DFT results

We ran PBEsol on rutile TiO2 with 1 Al for Ti and 1 V for Ti in 16 formula units (lowest arrangement found, stress-free, space group Cm) (remark: not checked against measurements) and found that its lowest optical phonon frequency at q = 0 (48-atom cell, no non-analytic correction) is 52 cm⁻¹ and its highest Γ-point optical phonon frequency (48-atom cell, without LO-TO splitting) is 836 cm⁻¹. When a free-standing (110) nanofilm (thickness 2.9 nm) of molybdenum [Im-3m] (slab of 13 atomic layers, ordered H adlayer (7.1 atoms/nm²) on the top surface, 300 K, transport along [1-1-1], projected onto atomic spheres) is calculated with r2SCAN, the relative surface-state contribution to the ballistic conductance (states with over 75% weight within 5 Å of the surface) is 12 %. We ran RPBE on r2SCAN+rVV10 geometries on lone hafnium atom on a free-standing one-layer 1T-PtS2 membrane with two S vacancies, one in each face and as near each other as possible (remark: the same calculation in r2SCAN+rVV10 missed its lab check; the empty opening is metastable; a lower state that displaces an atom of the sheet isn't counted; a site away from the opening is lower) and found that its binding strength at the deepest site, measured from the isolated atom (positive if bound) is 7.30 eV and its energy relative to an adatom on the pristine sheet at its deepest site is -2.62 eV. When a C atom (in C8H13Pt; bonded to 3 H and C) of reacted Pt(MeCp)Me3 (split into C8H13Pt (on Si) and CH3 (on Si)) on bare (010) surface of NiSi (space group Pnma, b < a and b < c) (θ = 0.89 nm⁻²) is calculated with RPBE ΔSCF on r2SCAN+rVV10 geometries (remark: its lab check passed, but had no case like this; the thin slab distorts; the surface is metastable, as it has a lower form; other products may be lower; the hole is probably overscreened in this small cell; a charge-transfer final state, so the main line may lie higher), the BE(C 1s) relative to the Fermi edge with single-line experimental calibration is 285.86 eV. When CH3OH adsorbed on W(110) is calculated with rev-vdW-DF2 (remark: this method missed its lab check on binding energies), the harmonic Gibbs free energy of adsorption at 10 Pa and 200 °C is 0.29 eV, the harmonic Gibbs free energy of adsorption at 10 Pa and 300 °C is 0.52 eV and the harmonic Gibbs free energy of adsorption at 10 Pa and 400 °C is 0.75 eV. When a C atom (bonded to 2 N, and to Si of the surface) of intact adsorbed 1,3-dimethylimidazol-2-ylidene on H:Si0.5Ge0.5(100)-(2×1) with both atoms of every dimer singly H-terminated (θ = 0.82 nm⁻²) is calculated with HSE06 ΔSCF on r2SCAN+rVV10 geometries (remark: not checked against measurements; one random arrangement of the alloy; at best metastable, as a reacted form is lower; a bond of the surface opens; less sure, as electrons probably drifted into a level that the hole pulls down), the core-level C 1s binding-energy shift (relative to C bonded to 2 N in gaseous IMe) is 1.73 eV. When vasilite (Pd16S7) (at the r2SCAN equilibrium geometry) is calculated with r2SCAN, the average carrier speed at the Fermi level is 1.92 ×10⁵ m/s. We ran r2SCAN-D4/SMD//B3LYP-D4 with no outer waters on the aqueous conversion of [Zn(C5H7O2)(OH)(H2O)3] (octahedral, singlet, ligand bound by 2 carbonyl O) to [Zn(C5H7O2)(OH)(H2O)] (tetrahedral, singlet, ligand bound by 2 carbonyl O) (balanced by liquid water; ligand, in any protonation state: acetylacetonate) (remark: not checked against measurements) and found that its standard Gibbs energy difference (products − reactants) at 25 °C is -9.6 kJ mol⁻¹. When Mn at a substitutional site in face-centered cubic cobalt metal is calculated with RPBE (remark: this method missed its lab check), the relaxation volume ΔV_rel is 2.5 Å3, the biaxial strain coefficient of the formation energy, (111) plane, tensile strain positive is -43 meV/% and the strain coefficient of the formation energy for uniaxial stress along [100], tension positive is -8 meV/%. We ran PBE0-D3(BJ)//ωB97X-D3(BJ) on dissociative electron attachment to gas-phase TeI4 yielding TeI3⁻ + I (remark: not checked against measurements) and found that its reaction threshold energy from thermochemistry at 0 K is -2.50 eV. We ran scalar-relativistic r2SCAN on the isolated neutral H–Ga diatomic system (lowest-energy electronic state found) and found that its HOMO energy at 0.05 Å is -4.62 eV, its HOMO energy at 0.07 Å is -4.59 eV, its HOMO energy at 0.1 Å is -4.57 eV, its HOMO energy at 0.125 Å is -4.55 eV, its HOMO energy at 0.15 Å is -4.52 eV and its HOMO energy at 0.2 Å is -4.46 eV. When the reaction N-H* + Ru(EtCp)(dmpd) → N-Ru(dmpd)* + EtCpH (Ru(EtCp)(dmpd) = (2,4-dimethylpentadienyl)(ethylcyclopentadienyl)ruthenium) at a full inhibitor layer of acetylacetone (enol) (bound by Hacac + NH2* → C5H7O2* + NH3; 3.4 per nm²), less one molecule per cell, on NH2/NH-terminated amorphous Si3N4 (4.3 NH2/nm², 4.3 NH/nm²) (cell footprint 1.16 nm², gas pressure set to 10 Pa) is calculated with transition-state theory on optB88-vdW//r2SCAN+rVV10 (remark: not checked against measurements; a spectator ligand has slipped on or left its metal; crowded by its periodic images; its edge-sharing tetrahedra may be unusually reactive; one patch of a glass that a learned potential made; the slab has a lower form; with estimated vibrations), the log₁₀ of the net reaction rate per surface site (s⁻¹) at 150 °C, side reactions ignored is -28.6, the log₁₀ of the net reaction rate per surface site (s⁻¹) at 250 °C, side reactions ignored is -23.6 and the log₁₀ of the net reaction rate per surface site (s⁻¹) at 350 °C, side reactions ignored is -20.2. We ran rev-vdW-DF2 on the reaction CH2C* → CHC* + H* on Ir(111) precovered with 3.9 I per nm² (1.03 nm² cell) (remark: not checked against measurements) and found that its Δ_rE for separately adsorbed species is 0.89 eV. We ran LDA on r2SCAN+rVV10 geometries on a vacuum-separated ZrO2 (001) slab containing 8 cation planes and constructed from the non-centrosymmetric orthorhombic structure (space group Pca2_1) (polar direction c, 27 Å² surface cell with 1 H⁺ attached to the negative face and 1 OH⁻ to the positive face) (remark: not checked against measurements; sensitive to the arrangement of H) and found that its vacuum level on the side the polarization points toward minus that on the opposite side is 0.12 eV. We ran RPBE + transition-state theory with a kT/h prefactor on a Ge dangling bond backed by two Si and one Ge near the interface of SiO2 on relaxed Si0.5Ge0.5(001) (0.9 Å into the Si0.5Ge0.5 from interface 1, total charge 0, reaction: Ge• + H2O → Ge-OH + H) (remark: one path at one site in one model; the released atom ends up bonded, not free; not checked against measurements) and found that its log₁₀ of the forward reaction rate (s⁻¹) including zero-point energy at 125 °C is 4.7 and its log₁₀ of the forward reaction rate (s⁻¹) including zero-point energy at 400 °C is 8.3. We ran harmonic transition-state theory on RPBE//rev-vdW-DF2 on the decomposition of adsorbed Ti(CH3CH(CH2)CH3)Cl3 to adsorbed Ti(CH3C(CH2)CH3)Cl3 and an adsorbed hydrogen atom on the aluminum-terminated (110) surface of Al3Ti (remark: further bonds break past the saddle) and found that its lg(k_fwd/s⁻¹) at 200 °C is 6.3, its lg(k_fwd/s⁻¹) at 300 °C is 7.4, its lg(k_fwd/s⁻¹) at 400 °C is 8.3 and its log10 of the reverse rate constant in s⁻¹ at 300 °C, per site at unit coverages is 12.9. When the reaction Si-C + HBr → Si-Br + H-C of one molecule with one Si-C bond in a-SiCN:H with 39 at.% H (modeled as Si36N22C28H54) (attack on Si bonded to 1 N and 3 C, cleaving one typical 1.87 Å bond to C that carries 2 H and 2 Si, at 105°, 113° and 117° to that bond) is calculated with PBE0-D3(BJ) on r2SCAN+rVV10 geometries (remark: the glass is a bond-switching model; the highest of 2 saddles), the calculated supercell bandgap at the Γ point in the transition state is 3.92 eV. When a vacuum-separated Hf0.5Zr0.5O2 (010) slab containing 6 cation planes and constructed from the non-centrosymmetric orthorhombic structure (space group Pca2_1) (P_s along c, interleaved Hf and Zr atomic layers, double-sided HCl adsorption, 2 per side per 27 Å² cell) is calculated with r2SCAN+rVV10 (remark: not checked against measurements; sensitive to the arrangement of H), the absolute value of the vacuum-level discontinuity across the film is 0.01 eV and the ionisation energy minus that of the adsorbate-free film (taken from the bulk valence band edge, mean of both sides) is 1.01 eV. We ran ωB97M-V/SMD//B3LYP-D4 on the aqueous cleavage of the Si-N bond of Si(OH)3-NHSiH3 (a cluster model of silicon nitride) by HF with H3PO4 (3 further explicit waters, etchant at 1 mol/L, its parts already together, associative path) (remark: this method missed its lab check) and found that its ΔG of the reactant complex vs. separated reactants (25 °C) is 26.7 kJ mol⁻¹, its ΔG_TS1 relative to the sum of the isolated reactants (Si–F bond making, T = 25 °C) is 42.1 kJ mol⁻¹, its free energy of the adduct intermediate relative to the isolated reactants at 25 °C is -5.1 kJ mol⁻¹ and its ΔG_PC relative to isolated reactants (T = 25 °C) is -48.7 kJ mol⁻¹. We ran r2SCAN with semicore states on a Zn atom (bonded to 4 O at 1.91 to 1.95 Å) in amorphous InGaZnO4 generated with a cooling rate of 270 K/ps (defect-free, melt-quenched sample 3) (remark: such values missed their lab check; a learned potential made the glass) and found that its ⁶⁷Zn NMR quadrupolar coupling parameter C_Q is 12.9 MHz. When an extra Li atom in densified amorphous SiO2 (charge +1, mean over cells) is calculated with r2SCAN (remark: not checked against measurements; the glass is a bond-switching model), the overall barrier to travel 10 Å from the most stable position is 0.78 eV. We ran r2SCAN+rVV10 on SnMe(NMe2)3 adsorbed on hydroxylated α-Al2O3(0001), with 15.3 bridging OH per nm² (molecular adsorbate, areal density 0.73 nm⁻²) (remark: not checked against measurements) and found that its E_ad (negative values indicate attraction to the surface) is -1.12 eV. When a Cl atom (in Cl4HOSi2; bonded to Si; one of 4 alike) of the adsorbed product of the step O-Si(SiCl3)Cl2* + H2O → O-Si(SiCl3)Cl(OH)* + HCl (earlier: Si2Cl6 binds at O-H and loses Cl as HCl; SiCl3 = trichlorosilyl) on non-crystalline SiO2 carrying 4.1 OH per nm² of surface (θ = 0.69 nm⁻²) is calculated with PBEsol ΔSCF on r2SCAN+rVV10 geometries (remark: not checked against measurements; one small patch, and a learned potential made the glass; the surface is metastable, as it has a lower form; the product may have lower forms), the Cl 2p3/2 CLS vs. Si-bonded Cl in gas-phase Si2Cl6 is -0.73 eV. We ran r2SCAN+rVV10 on wurtzite ZnO doped with 50% Mg on the cation sites ((0001)-oriented film at +3% biaxial strain, single Zn24Mg24O48 special quasirandom structure) (remark: not checked against measurements) and found that its a-axis length is 3.345 angstrom and its c-axis lattice parameter is 4.890 angstrom. When a three-coordinate Ge site (all three neighbors Si) close to the interface in SiO2-covered unstrained Si0.75Ge0.25(001) (in the Si0.75Ge0.25, 0.6 Å away from interface 2) is calculated with r2SCAN (remark: one site in one model; the same calculation in HSE06 failed its lab check on Si and SiC), the E_t − E_v (0/-1), Si0.75Ge0.25 is 0.06 eV. We ran r2SCAN+rVV10 on Er-doped anatase TiO2 with 2 Er substituting for Ti and 1 oxygen vacancy per 12 formula units (lowest-energy configuration found, zero stress, space group P1, axes of the ideal anatase cell with a ≤ b) (remark: this method missed its lab check; the cell is polar, so this may be a frozen ferroelectric's response) and found that its soft-mode frequency along the a axis is 101 cm⁻¹, its frequency of the soft mode polarized along b is 132 cm⁻¹, its ω_soft (E ∥ c) is 367 cm⁻¹, its relative contribution of the soft mode to the lattice dielectric constant along a is 0.11, its b-axis soft-mode contribution normalized to the b-axis ionic dielectric constant is 0.12 and its soft-mode fraction of the ionic dielectric tensor component ε_ion,cc is 0.24. When an Al antisite on the N site in wurtzite aluminium nitride (charge +1, spin 3/2, about C3v symmetry, nucleus: Al with 4 Al at 2.37 to 2.39 Å, part of the defect and with the most spin) is calculated with r2SCAN on HSE06 geometries (remark: the isotropic part lacks core polarization), the ²⁷Al isotropic hyperfine coupling constant is 94.1 MHz and the axial part b of the aluminum-27 hyperfine interaction (A∥ = A_iso + 2b) is -1.33 MHz. When Sc-substituted AlN in the layered hexagonal phase, kept flat, with Sc at 27.1% cation-site occupancy (on a wurtzite-phase (0001) template at -1% epitaxial strain, single quasirandom Al35Sc13N48 supercell) is calculated with r2SCAN+rVV10, the average AIM (Bader) charge of Al is 2.52 e, the average AIM (Bader) charge of Sc is 1.84 e and the average AIM (Bader) charge of N is -2.34 e. When gaseous Nb(NH2)3 (name: triamidoniobium) is calculated with ωB97X-D3(BJ), the ZPE is 2.019 eV. We ran ωB97M-V//ωB97X-D3(BJ) on the gas-phase ion-pair formation e⁻ + SiH3I → SiH2I⁺ + H⁻ + e⁻ (remark: not checked against measurements) and found that its reaction threshold energy from thermochemistry at 0 K is 10.63 eV. We ran r2SCAN on an O atom (bonded to 4 In; 2.75 Å from the defect) at interstitial H (charge -1; as H on metal; nearest metals In at 1.8 Å, In at 2.6 Å, In at 2.7 Å, In at 3.0 Å and In at 3.1 Å) in amorphous InZnO_x (In/Zn = 5/1) (remark: such values missed their lab check; a learned potential made the glass; usually not the lowest form at this charge) and found that its ¹⁷O C_Q is 3.70 MHz and its quadrupolar asymmetry is 0.48. We ran ωB97X-D3(BJ) on gaseous HfF4(OH2) (name: aquatetrafluorohafnium) and found that its maximum F–Hf–O valence angle is 172 deg.